Relaxed structures from a DFT study of Mo substituting for Co at the Σ5 (310)[001] symmetric tilt grain boundary in fluorite CoSi2

They can include metastable forms and reference structures, such as a clean host or a free molecule. Learned potentials proposed many of the starting structures, and made any amorphous part.

A periodic cell (57 Co, 1 Mo and 116 Si atoms), relaxed in r2SCAN with the first 30 atoms held:
174
Lattice="10.6311 0 0 0 8.4046 0 0 0 24.8159" pbc="T T T"
Co 2.725 0.786 0.029
Si 3.656 7.072 0.006
Co 8.019 0.847 0.064
Si 0.061 6.964 0.959
Si 1.296 2.67 1.147
Si 9.299 2.707 1.142
Si 6.72 2.503 1.173
Si 3.938 2.69 1.153
Co 5.468 6.508 1.215
Co 7.831 4.404 1.833
Si 4.041 0.046 1.969
Si 6.635 0.032 1.978
Si 9.235 0.237 1.963
Si 1.421 0.259 1.953
Co 2.629 4.325 1.968
Co 8.079 4.057 22.852
Si 1.355 8.123 22.975
Si 9.35 8.109 22.986
Si 1.401 2.174 23.518
Si 9.254 2.189 23.509
Co 5.449 6.568 23.541
Si 6.733 2.352 23.583
Si 3.936 2.537 23.591
Co 0.077 6.292 23.7
Co 10.608 3.738 24.37
Si 6.377 4.64 24.621
Co 4.04 4.792 24.641
Si 8.87 5.306 24.746
Si 1.798 5.151 24.792
Si 7.248 7.15 24.793
Co 5.317 1.769 2.715
Co 10.608 1.846 2.802
Si 1.357 5.99 2.807
Si 9.263 5.993 2.769
Si 3.977 5.963 2.869
Si 6.68 6.001 2.997
Si 1.341 3.499 3.647
Si 6.618 3.472 3.647
Si 9.238 3.522 3.607
Co 2.656 7.7 3.638
Si 3.99 3.463 3.653
Co 8.008 7.715 3.663
Co 10.605 5.181 4.427
Si 1.307 0.961 4.485
Si 4.004 0.958 4.478
Si 6.628 0.961 4.493
Si 9.318 0.983 4.505
Co 5.306 5.135 4.545
Co 2.666 2.629 5.314
Co 7.956 2.645 5.306
Si 1.334 6.829 5.337
Si 9.301 6.845 5.338
Si 3.969 6.829 5.353
Si 6.648 6.849 5.356
Si 1.33 4.335 6.109
Si 9.293 4.335 6.131
Co 5.32 0.11 6.18
Co 10.617 0.097 6.178
Si 3.978 4.296 6.186
Si 6.656 4.319 6.199
Si 1.329 1.77 6.959
Si 3.985 1.775 6.993
Si 6.652 1.795 7.04
Si 9.278 1.794 7.005
Co 7.979 6.019 7.019
Co 2.651 5.964 7.071
Co 0.022 3.495 7.77
Si 1.284 7.635 7.845
Co 5.326 3.496 7.873
Si 4.021 7.635 7.855
Si 6.632 7.67 7.889
Si 9.297 7.698 7.889
Si 9.349 5.189 8.638
Co 2.62 0.856 8.651
Si 1.343 5.116 8.744
Si 3.959 5.105 8.747
Si 6.698 5.15 8.697
Co 7.959 0.949 8.768
Si 1.286 2.558 9.364
Si 3.943 2.568 9.357
Si 9.303 2.663 9.425
Si 6.682 2.729 9.613
Co 5.302 6.773 9.636
Co 0.019 6.873 9.613
Si 3.961 0.104 10.352
Si 6.566 0.121 10.365
Co 8.163 4.359 10.365
Si 1.308 0.231 10.492
Si 9.322 0.277 10.514
Mo 2.579 3.893 11.007
Co 5.131 1.959 11.128
Si 1.492 6.209 11.114
Si 9.109 6.287 11.128
Co 0.007 2.134 11.213
Si 6.673 5.858 11.198
Si 3.958 6.054 11.229
Co 10.596 4.809 11.907
Si 3.334 1.469 12.341
Co 6.676 3.624 12.3
Si 6.949 1.363 12.382
Si 8.902 3.319 12.419
Co 2.627 7.709 12.416
Co 7.87 7.68 12.436
Si 4.517 3.851 12.564
Si 1.19 3.196 12.886
Si 10.421 1.326 13.265
Si 1.295 5.84 13.539
Co 5.197 1.868 13.636
Si 6.676 5.758 13.589
Si 9.313 5.795 13.569
Si 3.895 6.057 13.604
Co 2.768 4.138 14.176
Si 6.562 0.005 14.392
Si 3.983 0.051 14.373
Co 8.01 4.139 14.412
Si 9.118 8.159 14.414
Si 1.378 8.258 14.352
Si 9.244 2.432 15.226
Si 1.352 2.458 15.211
Co 0.004 6.631 15.215
Co 5.301 6.687 15.168
Si 6.65 2.487 15.289
Si 3.947 2.481 15.372
Co 2.607 0.76 16.049
Si 1.36 4.953 16.045
Co 7.95 0.731 16.067
Si 3.994 4.979 16.069
Si 6.635 4.985 16.09
Si 9.291 4.952 16.082
Co 0.027 3.244 16.83
Si 1.318 7.464 16.916
Si 3.982 7.495 16.919
Si 6.619 7.465 16.927
Si 9.297 7.459 16.929
Co 5.3 3.309 16.955
Si 9.3 1.58 17.738
Co 2.667 5.788 17.727
Si 1.318 1.565 17.776
Si 3.98 1.577 17.766
Si 6.625 1.592 17.757
Co 7.96 5.791 17.763
Si 9.297 4.071 18.537
Si 1.334 4.085 18.555
Si 3.973 4.113 18.634
Si 6.643 4.115 18.619
Co 5.305 8.302 18.616
Co 10.628 8.294 18.593
Co 2.653 2.401 19.433
Co 7.968 2.412 19.433
Si 1.337 6.604 19.431
Si 9.303 6.609 19.434
Si 3.983 6.612 19.467
Si 6.645 6.624 19.472
Si 9.288 0.725 20.237
Co 10.612 4.892 20.217
Si 1.359 0.692 20.254
Si 3.997 0.741 20.307
Si 6.636 0.741 20.288
Co 5.307 4.92 20.336
Si 1.272 3.176 21.071
Si 9.33 3.189 21.088
Si 3.926 3.264 21.115
Si 6.684 3.262 21.121
Co 2.668 7.455 21.176
Co 8.02 7.484 21.164
Si 1.319 5.754 21.848
Si 6.736 5.72 21.9
Si 9.326 5.736 21.917
Co 10.629 1.376 21.963
Co 5.312 1.637 22.038
Si 3.95 5.675 22.06
Co 2.453 4.047 22.781
Si 4.029 8.323 22.786
Si 6.652 8.328 22.758

A periodic cell (57 Co, 1 Mo and 116 Si atoms), relaxed in r2SCAN with the first 30 atoms held:
174
Lattice="10.6311 0 0 0 8.4046 0 0 0 24.8159" pbc="T T T"
Co 2.725 0.786 0.029
Si 3.656 7.072 0.006
Co 8.019 0.847 0.064
Si 0.061 6.964 0.959
Si 1.296 2.67 1.147
Si 9.299 2.707 1.142
Si 6.72 2.503 1.173
Si 3.938 2.69 1.153
Co 5.468 6.508 1.215
Co 7.831 4.404 1.833
Si 4.041 0.046 1.969
Si 6.635 0.032 1.978
Si 9.235 0.237 1.963
Si 1.421 0.259 1.953
Co 2.629 4.325 1.968
Co 8.079 4.057 22.852
Si 1.355 8.123 22.975
Si 9.35 8.109 22.986
Si 1.401 2.174 23.518
Si 9.254 2.189 23.509
Co 5.449 6.568 23.541
Si 6.733 2.352 23.583
Si 3.936 2.537 23.591
Co 0.077 6.292 23.7
Co 10.608 3.738 24.37
Si 6.377 4.64 24.621
Co 4.04 4.792 24.641
Si 8.87 5.306 24.746
Si 1.798 5.151 24.792
Si 7.248 7.15 24.793
Co 5.315 1.775 2.715
Co 10.608 1.853 2.8
Si 1.357 5.994 2.81
Si 9.26 5.998 2.772
Si 3.976 5.967 2.869
Si 6.678 6.004 3
Si 6.614 3.481 3.646
Si 9.239 3.532 3.608
Co 2.656 7.711 3.63
Si 1.337 3.51 3.652
Si 3.987 3.472 3.658
Co 8.001 7.722 3.667
Co 10.603 5.192 4.434
Si 1.32 0.984 4.482
Si 3.994 0.981 4.482
Si 6.624 0.974 4.491
Si 9.309 0.999 4.494
Co 5.302 5.144 4.552
Co 2.662 2.65 5.325
Co 7.952 2.664 5.308
Si 1.331 6.853 5.324
Si 3.971 6.851 5.339
Si 9.307 6.867 5.336
Si 6.636 6.866 5.361
Si 9.3 4.344 6.143
Si 1.328 4.358 6.124
Co 0.003 0.135 6.152
Co 5.296 0.14 6.172
Si 3.971 4.316 6.201
Si 6.643 4.328 6.209
Si 1.328 1.812 6.988
Si 3.973 1.815 7.036
Si 6.627 1.82 7.021
Si 9.294 1.819 6.987
Co 2.653 6.006 7.045
Co 7.979 6.023 7.013
Co 0.032 3.526 7.814
Si 1.332 7.713 7.822
Si 9.295 7.717 7.825
Co 5.307 3.51 7.904
Si 3.987 7.697 7.859
Si 6.607 7.67 7.856
Co 7.944 0.929 8.693
Co 2.616 0.965 8.723
Si 1.321 5.205 8.713
Si 3.943 5.151 8.724
Si 6.704 5.152 8.687
Si 9.355 5.229 8.65
Si 9.271 2.629 9.366
Si 1.293 2.681 9.495
Si 3.929 2.689 9.514
Co 0.013 6.995 9.536
Si 6.677 2.7 9.573
Co 5.326 6.786 9.593
Si 3.973 0.119 10.324
Co 8.158 4.329 10.334
Si 6.637 0.062 10.355
Si 9.23 0.17 10.479
Si 1.272 0.28 10.504
Co 2.61 4.355 10.584
Co 5.255 1.799 11.107
Si 9.289 6.125 11.129
Si 1.364 6.226 11.118
Co 10.383 2.003 11.222
Si 6.697 5.843 11.173
Si 3.916 6.16 11.171
Si 1.546 2.836 11.973
Si 4.473 3.77 12.002
Co 6.666 3.617 12.247
Co 0.162 4.667 12.175
Si 3.46 1.339 12.421
Si 6.994 1.311 12.404
Si 8.869 3.284 12.393
Co 7.914 7.565 12.442
Co 2.587 7.686 12.438
Si 10.458 1.383 13.341
Si 3.955 6.004 13.518
Co 5.196 1.92 13.63
Si 6.701 5.724 13.564
Si 9.329 5.783 13.601
Si 1.344 5.925 13.597
Mo 2.728 3.827 13.775
Co 8.021 4.101 14.388
Si 9.156 8.152 14.4
Si 1.389 8.262 14.39
Si 3.995 8.395 14.408
Si 6.587 8.378 14.384
Co 5.31 6.638 15.131
Si 1.295 2.348 15.236
Si 9.262 2.413 15.238
Si 6.657 2.468 15.299
Co 0.013 6.634 15.262
Si 3.958 2.401 15.42
Si 1.361 4.89 16.002
Si 3.988 4.916 16.013
Co 2.638 0.685 16.107
Co 7.948 0.709 16.066
Si 6.642 4.948 16.081
Si 9.297 4.927 16.086
Co 0.015 3.221 16.865
Si 4.01 7.43 16.923
Si 6.617 7.435 16.914
Si 9.29 7.444 16.943
Co 5.306 3.287 16.972
Si 1.327 7.42 16.951
Co 2.679 5.73 17.703
Si 1.326 1.542 17.776
Si 3.992 1.546 17.793
Si 9.294 1.549 17.751
Si 6.631 1.565 17.764
Co 7.955 5.769 17.76
Si 9.29 4.057 18.55
Si 1.34 4.055 18.559
Si 3.98 4.081 18.645
Si 6.645 4.098 18.628
Co 0.002 8.275 18.603
Co 5.317 8.269 18.617
Co 2.658 2.378 19.445
Co 7.966 2.394 19.44
Si 1.348 6.574 19.423
Si 9.302 6.59 19.435
Si 3.981 6.584 19.458
Si 6.654 6.6 19.478
Si 9.293 0.71 20.239
Co 10.618 4.876 20.219
Si 1.359 0.674 20.263
Si 4.005 0.718 20.311
Si 6.637 0.723 20.292
Co 5.307 4.906 20.343
Si 1.274 3.164 21.074
Si 9.329 3.179 21.09
Si 3.925 3.251 21.12
Si 6.686 3.251 21.125
Co 2.671 7.437 21.172
Co 8.025 7.471 21.166
Si 1.318 5.746 21.852
Si 6.735 5.713 21.905
Si 9.332 5.728 21.916
Co 10.63 1.368 21.965
Co 5.313 1.628 22.04
Si 3.953 5.663 22.067
Co 2.452 4.042 22.783
Si 4.028 8.315 22.784
Si 6.656 8.323 22.758

A periodic cell (57 Co, 1 Mo and 116 Si atoms), relaxed in r2SCAN with the first 30 atoms held:
174
Lattice="10.6311 0 0 0 8.4046 0 0 0 24.8159" pbc="T T T"
Co 2.725 0.786 0.029
Si 3.656 7.072 0.006
Co 8.019 0.847 0.064
Si 0.061 6.964 0.959
Si 1.296 2.67 1.147
Si 9.299 2.707 1.142
Si 6.72 2.503 1.173
Si 3.938 2.69 1.153
Co 5.468 6.508 1.215
Co 7.831 4.404 1.833
Si 4.041 0.046 1.969
Si 6.635 0.032 1.978
Si 9.235 0.237 1.963
Si 1.421 0.259 1.953
Co 2.629 4.325 1.968
Co 8.079 4.057 22.852
Si 1.355 8.123 22.975
Si 9.35 8.109 22.986
Si 1.401 2.174 23.518
Si 9.254 2.189 23.509
Co 5.449 6.568 23.541
Si 6.733 2.352 23.583
Si 3.936 2.537 23.591
Co 0.077 6.292 23.7
Co 10.608 3.738 24.37
Si 6.377 4.64 24.621
Co 4.04 4.792 24.641
Si 8.87 5.306 24.746
Si 1.798 5.151 24.792
Si 7.248 7.15 24.793
Co 5.316 1.772 2.72
Co 10.608 1.847 2.802
Si 1.353 5.987 2.817
Si 9.264 5.992 2.777
Si 3.977 5.964 2.87
Si 6.68 6.003 3
Si 9.241 3.523 3.609
Co 2.653 7.707 3.631
Si 1.34 3.502 3.657
Si 3.981 3.462 3.665
Si 6.623 3.471 3.651
Co 8.01 7.716 3.668
Co 10.6 5.178 4.444
Si 1.307 0.966 4.495
Si 4 0.966 4.485
Si 6.629 0.962 4.497
Si 9.325 0.982 4.512
Co 5.308 5.138 4.55
Co 2.649 2.627 5.332
Co 7.973 2.645 5.311
Si 1.32 6.846 5.322
Si 3.971 6.84 5.336
Si 9.308 6.854 5.349
Si 6.656 6.85 5.367
Si 1.315 4.332 6.14
Co 5.313 0.114 6.182
Co 10.629 0.114 6.189
Si 3.962 4.306 6.184
Si 6.672 4.325 6.188
Si 9.311 4.323 6.162
Si 1.325 1.796 7.026
Si 3.967 1.775 7.016
Si 6.665 1.783 7.022
Si 9.297 1.808 7.031
Co 2.632 6.003 7.025
Co 7.998 6.013 7.034
Co 5.336 3.469 7.83
Co 0.026 3.506 7.854
Si 1.291 7.658 7.873
Si 3.994 7.661 7.855
Si 6.631 7.665 7.875
Si 9.319 7.687 7.89
Si 3.991 5.135 8.647
Co 2.616 0.9 8.728
Co 7.965 0.933 8.748
Si 6.673 5.131 8.669
Si 1.343 5.164 8.713
Si 9.334 5.18 8.69
Si 3.971 2.611 9.398
Si 9.319 2.637 9.491
Si 1.323 2.649 9.551
Si 6.629 2.661 9.568
Co 5.313 6.779 9.592
Co 0.003 6.923 9.669
Si 3.974 0.065 10.357
Si 6.584 0.083 10.367
Co 2.769 4.253 10.396
Co 8.046 4.292 10.35
Si 1.36 0.219 10.493
Si 9.217 0.229 10.487
Co 5.168 1.859 11.14
Si 1.41 5.902 11.128
Si 9.117 6.067 11.105
Si 6.623 5.833 11.183
Si 3.934 6.028 11.16
Co 10.566 2.013 11.334
Si 1.744 3.199 12.218
Si 8.779 3.193 12.311
Co 6.559 3.623 12.338
Si 4.252 3.768 12.281
Si 3.374 1.265 12.393
Si 6.952 1.343 12.4
Co 10.493 4.76 12.402
Co 2.688 7.516 12.42
Co 7.762 7.614 12.383
Mo 10.589 7.696 12.414
Si 10.598 1.599 13.449
Co 5.161 1.851 13.634
Si 6.623 5.717 13.564
Si 3.928 5.896 13.582
Si 1.388 5.796 13.701
Si 9.145 5.984 13.701
Co 2.752 4.028 14.257
Si 1.513 8.183 14.346
Si 8.996 8.301 14.277
Co 8.086 4.168 14.376
Si 4.007 8.372 14.385
Si 6.507 8.385 14.383
Si 1.386 2.442 15.236
Si 6.654 2.509 15.233
Co 5.297 6.628 15.156
Si 9.238 2.455 15.271
Si 3.937 2.417 15.394
Co 7.978 0.707 16.026
Si 1.384 4.934 16.023
Co 2.587 0.666 16.056
Si 4.006 4.927 16.071
Si 6.639 4.945 16.086
Si 9.3 4.982 16.102
Co 0.019 3.308 16.836
Co 5.319 3.262 16.945
Si 1.309 7.417 16.911
Si 9.284 7.442 16.89
Si 4.007 7.45 16.928
Si 6.607 7.458 16.913
Si 1.311 1.584 17.741
Si 6.644 1.56 17.744
Si 9.304 1.596 17.725
Co 2.638 5.774 17.709
Co 7.97 5.797 17.743
Si 3.977 1.545 17.765
Co 10.622 8.279 18.525
Si 1.338 4.071 18.579
Si 3.974 4.099 18.611
Si 6.65 4.108 18.605
Si 9.286 4.069 18.562
Co 5.312 8.283 18.609
Co 2.649 2.383 19.42
Co 7.973 2.397 19.423
Si 1.34 6.604 19.442
Si 9.296 6.611 19.44
Si 3.972 6.596 19.452
Si 6.657 6.614 19.466
Si 1.342 0.678 20.228
Si 9.304 0.707 20.214
Co 10.613 4.892 20.225
Si 4.008 0.735 20.308
Si 6.63 0.736 20.286
Co 5.309 4.914 20.318
Si 1.276 3.166 21.067
Si 9.329 3.182 21.087
Si 3.924 3.255 21.103
Si 6.686 3.255 21.113
Co 2.667 7.455 21.171
Co 8.024 7.481 21.163
Si 6.733 5.718 21.896
Si 9.325 5.735 21.92
Si 1.323 5.753 21.853
Co 10.63 1.366 21.95
Co 5.313 1.638 22.041
Si 3.952 5.672 22.054
Co 2.457 4.043 22.774
Si 4.027 8.322 22.782
Si 6.653 8.326 22.756

A periodic cell (58 Co and 116 Si atoms), relaxed in r2SCAN with the first 30 atoms held:
174
Lattice="10.6311 0 0 0 8.4046 0 0 0 24.8159" pbc="T T T"
Co 2.725 0.786 0.029
Si 3.656 7.072 0.006
Co 8.019 0.847 0.064
Si 0.061 6.964 0.959
Si 1.296 2.67 1.147
Si 9.299 2.707 1.142
Si 6.72 2.503 1.173
Si 3.938 2.69 1.153
Co 5.468 6.508 1.215
Co 7.831 4.404 1.833
Si 4.041 0.046 1.969
Si 6.635 0.032 1.978
Si 9.235 0.237 1.963
Si 1.421 0.259 1.953
Co 2.629 4.325 1.968
Co 8.079 4.057 22.852
Si 1.355 8.123 22.975
Si 9.35 8.109 22.986
Si 1.401 2.174 23.518
Si 9.254 2.189 23.509
Co 5.449 6.568 23.541
Si 6.733 2.352 23.583
Si 3.936 2.537 23.591
Co 0.077 6.292 23.7
Co 10.608 3.738 24.37
Si 6.377 4.64 24.621
Co 4.04 4.792 24.641
Si 8.87 5.306 24.746
Si 1.798 5.151 24.792
Si 7.248 7.15 24.793
Co 5.315 1.775 2.719
Co 10.607 1.854 2.802
Si 1.358 5.995 2.813
Si 9.259 6.001 2.774
Si 3.975 5.968 2.872
Si 6.68 6.009 3.002
Si 6.613 3.484 3.646
Si 9.237 3.535 3.61
Co 2.656 7.717 3.631
Si 1.339 3.511 3.659
Si 3.985 3.474 3.663
Co 8.002 7.726 3.669
Co 10.599 5.195 4.438
Si 1.319 0.991 4.487
Si 3.997 0.982 4.489
Si 6.624 0.978 4.5
Si 9.305 1.007 4.502
Co 5.305 5.148 4.554
Co 2.666 2.651 5.337
Co 7.947 2.672 5.311
Si 1.322 6.865 5.319
Si 3.98 6.862 5.338
Si 9.301 6.875 5.346
Si 6.638 6.873 5.366
Si 1.329 4.365 6.128
Si 9.285 4.359 6.144
Co 5.306 0.145 6.192
Co 10.626 0.148 6.164
Si 3.975 4.323 6.207
Si 6.644 4.34 6.217
Si 1.328 1.823 7.009
Si 3.981 1.824 7.05
Si 6.632 1.833 7.04
Si 9.28 1.833 7.006
Co 2.655 6.026 7.023
Co 7.969 6.041 7.031
Co 0.012 3.533 7.806
Si 1.335 7.72 7.81
Si 9.27 7.748 7.831
Co 5.319 3.525 7.918
Si 3.997 7.689 7.875
Si 6.612 7.692 7.895
Co 2.627 0.95 8.732
Co 7.938 0.978 8.74
Si 1.303 5.228 8.672
Si 3.939 5.168 8.714
Si 6.704 5.165 8.714
Si 9.349 5.242 8.657
Si 9.296 2.663 9.418
Si 1.321 2.683 9.482
Si 3.924 2.692 9.497
Co 0 7.035 9.527
Si 6.655 2.737 9.64
Co 5.311 6.785 9.648
Si 3.97 0.099 10.346
Si 6.607 0.1 10.371
Co 8.174 4.351 10.386
Si 1.279 0.293 10.512
Si 9.284 0.289 10.493
Co 2.568 4.337 10.453
Si 1.364 6.181 11.077
Si 9.237 6.215 11.082
Co 5.19 1.835 11.158
Si 6.704 5.87 11.19
Si 3.883 6.062 11.19
Co 10.557 2.147 11.253
Si 4.245 3.751 12.227
Co 0.003 4.777 12.185
Si 1.756 3.09 12.336
Co 6.589 3.625 12.283
Si 3.386 1.26 12.404
Si 7.002 1.34 12.41
Si 8.832 3.233 12.383
Co 2.564 7.575 12.436
Co 7.935 7.631 12.392
Co 10.612 7.426 13.007
Si 10.57 1.382 13.292
Si 6.657 5.687 13.57
Si 9.216 5.788 13.632
Si 3.906 5.893 13.576
Co 5.197 1.815 13.65
Si 1.384 5.715 13.695
Co 2.784 3.985 14.26
Co 8.046 4.097 14.408
Si 1.523 8.199 14.404
Si 9.043 8.207 14.375
Si 4.018 8.359 14.401
Si 6.55 8.355 14.379
Co 5.308 6.611 15.133
Si 1.379 2.368 15.154
Si 9.26 2.355 15.191
Si 6.661 2.439 15.292
Si 3.954 2.383 15.41
Si 1.396 4.891 16.018
Co 2.607 0.641 16.087
Co 7.983 0.651 16.064
Si 4.022 4.893 16.073
Si 6.628 4.909 16.097
Si 9.284 4.92 16.108
Co 0.025 3.235 16.776
Si 1.323 7.371 16.925
Si 4.018 7.415 16.936
Si 6.605 7.413 16.926
Si 9.302 7.378 16.906
Co 5.32 3.228 16.975
Si 1.322 1.553 17.748
Si 9.307 1.561 17.728
Co 2.653 5.732 17.715
Si 3.98 1.515 17.786
Si 6.649 1.523 17.762
Co 7.967 5.75 17.755
Si 9.304 4.024 18.541
Co 0 8.247 18.529
Si 1.33 4.032 18.552
Si 3.976 4.07 18.628
Si 6.652 4.077 18.625
Co 5.315 8.249 18.622
Co 2.645 2.363 19.431
Co 7.983 2.372 19.43
Si 1.35 6.574 19.441
Si 9.295 6.585 19.441
Si 3.972 6.568 19.462
Si 6.663 6.588 19.475
Si 1.34 0.656 20.233
Si 9.314 0.684 20.214
Co 10.615 4.865 20.207
Si 4.01 0.718 20.314
Si 6.632 0.717 20.293
Co 5.311 4.893 20.33
Si 1.276 3.155 21.071
Si 3.92 3.239 21.108
Si 6.694 3.238 21.116
Si 9.33 3.169 21.09
Co 2.665 7.438 21.174
Co 8.029 7.467 21.167
Si 1.313 5.737 21.848
Si 6.735 5.708 21.901
Si 9.336 5.721 21.914
Co 10.63 1.361 21.952
Co 5.314 1.629 22.044
Si 3.953 5.66 22.06
Co 2.455 4.039 22.778
Si 4.025 8.315 22.782
Si 6.657 8.321 22.757

A periodic cell (57 Co, 1 Mo and 116 Si atoms), relaxed in r2SCAN with the first 30 atoms held:
174
Lattice="10.6311 0 0 0 8.4046 0 0 0 24.8159" pbc="T T T"
Co 2.725 0.786 0.029
Si 3.656 7.072 0.006
Co 8.019 0.847 0.064
Si 0.061 6.964 0.959
Si 1.296 2.67 1.147
Si 9.299 2.707 1.142
Si 6.72 2.503 1.173
Si 3.938 2.69 1.153
Co 5.468 6.508 1.215
Co 7.831 4.404 1.833
Si 4.041 0.046 1.969
Si 6.635 0.032 1.978
Si 9.235 0.237 1.963
Si 1.421 0.259 1.953
Co 2.629 4.325 1.968
Co 8.079 4.057 22.852
Si 1.355 8.123 22.975
Si 9.35 8.109 22.986
Si 1.401 2.174 23.518
Si 9.254 2.189 23.509
Co 5.449 6.568 23.541
Si 6.733 2.352 23.583
Si 3.936 2.537 23.591
Co 0.077 6.292 23.7
Co 10.608 3.738 24.37
Si 6.377 4.64 24.621
Co 4.04 4.792 24.641
Si 8.87 5.306 24.746
Si 1.798 5.151 24.792
Si 7.248 7.15 24.793
Co 5.315 1.777 2.72
Co 10.606 1.852 2.803
Si 1.357 5.995 2.816
Si 9.259 6.001 2.776
Si 3.972 5.972 2.87
Si 6.682 6.011 2.999
Si 9.242 3.534 3.609
Co 2.65 7.72 3.631
Si 1.333 3.514 3.655
Si 3.982 3.475 3.663
Si 6.618 3.484 3.652
Co 8.007 7.729 3.669
Co 10.598 5.194 4.442
Si 1.307 0.985 4.497
Si 3.989 0.989 4.487
Si 6.634 0.985 4.498
Si 9.318 1.002 4.516
Co 5.304 5.156 4.549
Co 2.644 2.653 5.331
Co 7.97 2.67 5.315
Si 1.311 6.87 5.323
Si 3.976 6.87 5.333
Si 9.314 6.881 5.345
Si 6.639 6.882 5.36
Si 1.312 4.362 6.148
Co 10.626 0.142 6.194
Co 5.308 0.156 6.178
Si 3.945 4.339 6.18
Si 6.671 4.354 6.187
Si 9.3 4.358 6.166
Si 1.313 1.833 7.022
Si 3.955 1.811 7.035
Si 6.662 1.821 7.043
Si 9.295 1.84 7.038
Co 2.631 6.046 7.015
Co 7.988 6.064 7.015
Co 5.315 3.514 7.825
Si 3.971 7.718 7.845
Co 0.013 3.534 7.857
Si 1.289 7.699 7.89
Si 6.637 7.725 7.87
Si 9.314 7.729 7.904
Si 3.98 5.187 8.649
Si 6.633 5.203 8.631
Co 2.587 0.962 8.738
Si 1.336 5.197 8.7
Si 9.318 5.218 8.673
Co 7.989 0.985 8.769
Si 3.961 2.676 9.428
Si 9.31 2.703 9.537
Si 1.309 2.702 9.566
Si 6.615 2.714 9.57
Co 5.301 6.859 9.577
Co 10.629 6.911 9.653
Si 3.946 0.118 10.328
Co 7.985 4.402 10.286
Si 6.617 0.12 10.361
Co 2.724 4.349 10.387
Si 1.291 0.23 10.541
Si 9.282 0.24 10.55
Co 5.188 1.827 11.129
Si 1.4 6.046 11.124
Si 3.943 6.085 11.142
Si 9.178 6.116 11.127
Si 6.624 5.934 11.163
Co 10.575 2.034 11.351
Si 1.814 3.171 12.131
Si 8.837 3.416 12.133
Co 6.572 3.62 12.237
Si 4.277 3.772 12.172
Si 3.362 1.274 12.385
Si 7.002 1.373 12.409
Co 2.634 7.541 12.431
Co 7.876 7.646 12.422
Si 10.598 1.25 13.363
Si 6.628 5.711 13.546
Si 1.475 5.809 13.518
Si 9.147 5.86 13.515
Co 5.17 1.853 13.606
Si 3.966 5.885 13.565
Mo 0.045 3.743 13.87
Co 2.815 4.008 14.238
Co 7.964 4.098 14.368
Si 1.446 8.145 14.405
Si 9.145 8.15 14.407
Si 4.004 8.361 14.378
Si 6.566 8.362 14.371
Co 0.013 6.436 15.129
Co 5.312 6.628 15.145
Si 1.522 2.342 15.267
Si 6.61 2.443 15.275
Si 9.112 2.374 15.283
Si 3.998 2.393 15.407
Si 1.448 4.881 16.047
Co 2.659 0.637 16.097
Co 7.943 0.661 16.067
Si 4.027 4.912 16.061
Si 6.626 4.926 16.08
Si 9.211 4.912 16.094
Co 0.021 3.228 16.733
Si 1.305 7.372 16.891
Si 4.024 7.406 16.939
Si 6.606 7.411 16.927
Si 9.315 7.391 16.888
Co 5.322 3.25 16.988
Si 1.318 1.532 17.741
Si 9.308 1.539 17.725
Co 2.678 5.733 17.734
Si 3.996 1.52 17.79
Si 6.639 1.533 17.767
Co 7.95 5.76 17.764
Si 1.32 4.035 18.531
Si 9.312 4.036 18.518
Co 0.003 8.253 18.546
Si 3.982 4.067 18.641
Si 6.652 4.083 18.633
Co 5.32 8.252 18.633
Co 2.633 2.366 19.422
Co 7.996 2.382 19.423
Si 1.345 6.574 19.425
Si 9.301 6.585 19.426
Si 3.983 6.572 19.478
Si 6.656 6.586 19.489
Si 1.342 0.654 20.244
Si 9.313 0.684 20.224
Co 10.614 4.864 20.196
Si 3.997 0.717 20.307
Si 6.647 0.72 20.288
Co 5.31 4.886 20.345
Si 1.273 3.157 21.07
Si 3.914 3.237 21.107
Si 6.7 3.239 21.116
Si 9.333 3.172 21.091
Co 2.664 7.436 21.176
Co 8.032 7.466 21.167
Si 1.309 5.736 21.843
Si 6.735 5.707 21.905
Si 9.338 5.72 21.91
Co 10.63 1.368 21.957
Co 5.315 1.626 22.035
Si 3.954 5.659 22.065
Co 2.453 4.04 22.778
Si 4.027 8.314 22.782
Si 6.657 8.32 22.756
